First-principles data

HSE06 run on IrNi3Se8, neutral antisite Ir on the Ni sublattice in a sheet, 36-atom supercell finished: density of states within about 0.4 eV of the Fermi level = 0.336 states/eV per atom
PBEsol run on (100)-oriented Ag7In3 surface (space group C2/m), slab thickness = 7.3 Å finished: work function = 4.3 eV
HISS run on (110)-oriented Mo8Ru surface (space group I4/mmm), slab thickness = 6.6 Å finished: density of states within about 0.2 eV of the Fermi level = 0.698 states/eV per atom
r2SCAN+rVV10 run on La3FeAl3Si2 (space group P31m), neutral La-site vacancy, 27-atom supercell finished: density of states within about 0.4 eV of the Fermi level = 0.462 states/eV per atom, spin polarisation near the Fermi level = -0.59 %, net spin moment of the cell = 6.655 μB, largest spin moment on one atom = 2.637 μB